First-principles data

HSE06 hybrid DFT predicts that an interstitial W atom (W_{i}) in 4H-carborundum (remark: a lower state may be missing; spin-orbit coupling matters here, and is left out; less sure for a partly filled d or f shell; the host's gap may be too narrow; this method missed its lab check) has a transition level above valence band (+3/+2) of 0.59 eV, a transition level below conduction band (+3/+2) of 2.55 eV, a transition level above valence band (+2/+1) of 1.20 eV, a transition level below conduction band (+2/+1) of 1.93 eV, a transition level above valence band (+1/0) of 1.93 eV and a transition level below conduction band (+1/0) of 1.21 eV.
HSE06 hybrid DFT predicts that Rh substituting for Zr (Rh_{Zr}) in monoclinic zirconium oxide (remark: less sure for a partly filled d or f shell; a charge may not be stable; the host's gap may be too narrow) has a transition level above valence band (-1/-2) of 4.01 eV, a transition level below conduction band (-1/-2) of 1.25 eV, a transition level above valence band (-2/-3) of 4.09 eV and a transition level below conduction band (-2/-3) of 1.18 eV.
r2SCAN meta-GGA predicts that Hf substituting for Mg (Hf_{Mg}) in cubic MgO (magnesia) (Fm-3m, no. 225) (in its lowest form at each charge) (remark: not checked against measurements) has a transition level above valence band (+1/0) of 5.52 eV, a pressure coefficient of the transition level's height above the valence band (+1/0) of 9 meV/GPa and a pressure coefficient of the transition level's depth below the conduction band (+1/0) of 52 meV/GPa.
DD-RSH-CAM gives an interstitial As atom (As_{i}) in rhombohedral barium titanium oxide (R3m, no. 160) (remark: a lower state may be missing; an unsure finite-size correction; this method missed its lab check) a transition level above valence band (+5/+3) of 1.91 eV and a transition level below conduction band (+5/+3) of 3.39 eV.
HSE06 hybrid DFT gives a substitutional Na dopant (Na_{C}) in cubic C (carbon) (Fd-3m, no. 227) (in its lowest form at each charge) (remark: the spin is unsure) a transition level above valence band (0/-1) of 3.31 eV, a pressure coefficient of the transition level's height above the valence band (0/-1) of 1 meV/GPa and a pressure coefficient of the transition level's depth below the conduction band (0/-1) of 4 meV/GPa.
G0W0 from r²SCAN + r²SCAN+rVV10 relaxation energies predicts that I substituting for S (I_{S}) in 2H-tungsten disulphide (remark: not converged with the cell's size; not checked against measurements) has a transition level above valence band (+1/0) of 1.18 eV.
DD-RSH-CAM + a hydrogenic model with r²SCAN's band mass predicts that Cl substituting for O (Cl_{O}) in zincite (zinc(II) oxide) (remark: the host's gap may be too wide; this method missed its lab check) has a transition level above valence band (+1/0) of 3.91 eV and a transition level below conduction band (+1/0) of 0.03 eV.
r²SCAN with HSE06 band edges predicts that P substituting for O (P_{O}) in sinoite (disilicon dinitride oxide) (remark: an unsure finite-size correction; the carriers may be the host's own; a charge may not be stable; the host's gap may be too narrow; this method missed its lab check) has a transition level above valence band (+3/+2) of 0.39 eV and a transition level below conduction band (+3/+2) of 6.23 eV.
G0W0 from r²SCAN + r²SCAN relaxation energies predicts that W on Al's site in wurtzite AlN (P63mc) (remark: spin-orbit coupling matters here, and is left out; less sure for a partly filled d or f shell; an unsure finite-size correction; the host's gap may be too narrow; not converged with the cell's size; not checked against measurements) has a transition level above valence band (+3/+2) of 1.93 eV.
HISS gives Si substituting for Hf (Si_{Hf}) in m-hafnium dioxide (net spin 1 μB at charge +1 and 0 μB at charge 0) (remark: this method missed its lab check) a transition level above valence band (+1/0) of 1.11 eV and a transition level below conduction band (+1/0) of 5.47 eV.
r²SCAN with HSE06 band edges + a polaron self-interaction correction gives B substituting for Al (B_{Al}) in alpha-aluminum trifluoride (remark: the host's gap may be too narrow) a transition level above valence band (+1/0) of 3.68 eV and a transition level below conduction band (+1/0) of 6.84 eV.
HSE06 hybrid DFT predicts that an extra Se atom on the surface of free-standing puckered monolayer GeSe (remark: one charge is never the lowest in HSE06 (negative U); an unsure charge correction; such values missed their lab check) has a transition level above valence band (-1/-2) of 1.58 eV, a transition level below conduction band (-1/-2) of 0.33 eV and a transition level relative to the vacuum level (-1/-2) of -3.54 eV.
HISS gives an Al–vacancy defect pair (Al_{Ga}–V_{O}) in monoclinic InGaZnO4 (indium gallium zinc oxide) (P2/m, no. 10) (with its cations ordered, on the O site with 1 Ga + 3 In neighbours at a mean 2.15 Å, net spin 0 μB at charge +2 and 1 μB at charge +1) (remark: one charge is never the lowest (negative U); the pair isn't bound at some charges; this method missed its lab check) a transition level above valence band (+2/+1) of 3.61 eV and a transition level below conduction band (+2/+1) of 0.44 eV.
HSE06 hybrid DFT gives W substituting for Al (W_{Al}) in monoclinic ordered Ga0.125Al0.875N (Cm, no. 8) (an ordered alloy, on the 4b site with 4 N neighbours at a mean 1.89 Å) (remark: spin-orbit coupling matters here, and is left out; less sure for a partly filled d or f shell; the host's gap may be too narrow) a transition level above valence band (+3/+2) of 1.56 eV, a transition level below conduction band (+3/+2) of 3.67 eV, a transition level above valence band (+2/+1) of 2.23 eV, a transition level below conduction band (+2/+1) of 3.00 eV, a transition level above valence band (+1/0) of 3.93 eV and a transition level below conduction band (+1/0) of 1.30 eV.
HSE06 hybrid DFT gives a vacancy of Hf next to a vacancy of O in HfZrO4 (Pc) (an ordered alloy, in its lowest form at each charge) (remark: not checked against measurements) a transition level above valence band (-2/-3) of 5.01 eV, a pressure coefficient of the transition level's height above the valence band (-2/-3) of 7 meV/GPa and a pressure coefficient of the transition level's depth below the conduction band (-2/-3) of 4 meV/GPa.
r2SCAN meta-GGA gives N on O's site next to a vacancy of Ga in beta-Ga2O3 (C2/m) (in its lowest form at each charge) (remark: its two charges lie on unlike sites or axes; not checked against measurements) a transition level above valence band (+4/+3) of 0.85 eV, a pressure coefficient of the transition level's height above the valence band (+4/+3) of -29 meV/GPa and a pressure coefficient of the transition level's depth below the conduction band (+4/+3) of 74 meV/GPa.
HSE06 hybrid DFT predicts that Br substituting for O (Br_{O}) in bixbyite indium sesquioxide (Ia-3, no. 206) (in its lowest form at each charge) (remark: not checked against measurements) has a transition level above valence band (+3/+2) of 0.32 eV, a pressure coefficient of the transition level's height above the valence band (+3/+2) of -19 meV/GPa and a pressure coefficient of the transition level's depth below the conduction band (+3/+2) of 56 meV/GPa.
G0W0 from r²SCAN + r²SCAN relaxation energies predicts that Ru substituting for Al (Ru_{Al}) in CuAu-ordered Ga0.5Al0.5As (P-4m2, no. 115) (an ordered alloy) (remark: less sure for a partly filled d or f shell; not converged with the cell's size; not checked against measurements) has a transition level above valence band (+1/0) of 1.01 eV.
r2SCAN meta-GGA predicts that a Si–H defect pair (Si_{Y}–H_{i}) in C-type yttrium(III) oxide (in its lowest form at each charge) (remark: its two charges lie on unlike sites or axes; not checked against measurements) has a transition level above valence band (+2/0) of 2.79 eV, a pressure coefficient of the transition level's height above the valence band (+2/0) of 32 meV/GPa and a pressure coefficient of the transition level's depth below the conduction band (+2/0) of -5 meV/GPa.
r²SCAN with HSE06 band edges predicts that an interstitial Cr atom (Cr_{i}) in beta-trisilicon tetranitride (remark: a lower state may be missing; less sure for a partly filled d or f shell; the host's gap may be too narrow) has a transition level above valence band (+2/+1) of 1.77 eV, a transition level below conduction band (+2/+1) of 4.00 eV, a transition level above valence band (+1/-1) of 5.11 eV, a transition level below conduction band (+1/-1) of 0.65 eV, a transition level above valence band (-1/-3) of 5.19 eV and a transition level below conduction band (-1/-3) of 0.58 eV.
r²SCAN+rVV10+SOC predicts that Co adatom on a freestanding 2H-WSe2 monolayer (remark: such values missed their lab check) has a transition level above valence band (+1/0) of 0.50 eV, a transition level below conduction band (+1/0) of 0.91 eV, a transition level relative to the vacuum level (+1/0) of -4.59 eV, a transition level above valence band (0/-1) of 1.42 eV, a transition level below conduction band (0/-1) of 0.00 eV and a transition level relative to the vacuum level (0/-1) of -3.67 eV.
r2SCAN meta-GGA gives interstitial Cu in amorphous HfSiO4 (mean over cells' lowest sites) (remark: not checked against measurements; a learned potential made the glass; a charge between them is left out, as it didn't stay on the guest) a transition level above valence band (+1/-1) of 3.63 eV.
DD-RSH-CAM gives Hf substituting for Al (Hf_{Al}) in monoclinic ordered Sc0.125Al0.875N (Cm, no. 8) (an ordered alloy, on the 2a site with 4 N neighbours at a mean 1.91 Å) (remark: spin-orbit coupling matters here, and is left out; less sure for a partly filled d or f shell; a lower state may be missing; this method missed its lab check) a transition level above valence band (+1/0) of 5.29 eV, a transition level below conduction band (+1/0) of 0.72 eV, a transition level above valence band (0/-1) of 5.54 eV and a transition level below conduction band (0/-1) of 0.47 eV.
HSE06 + a hydrogenic model with r²SCAN's band mass predicts that an interstitial Li atom (Li_{i}) in CdI2-type hafnium disulphide (remark: a lower state may be missing; this method missed its lab check) has a transition level above valence band (+1/0) of 1.81 eV and a transition level below conduction band (+1/0) of 0.02 eV.